formula & symmetry & theory & bulk modulus [GPa] \\
\hline
CoGaF$_{6}$ & R-3, no. 148 & CHGNet 0.3.0 (machine-learned potential) & 37 \\